- wurtzite CdSe, Mn_Cd defect: HSE06 d_min(Mn–Se), q = 0 2.56 Å, off-center distance of the Mn dopant, charge state 0 0.01 Å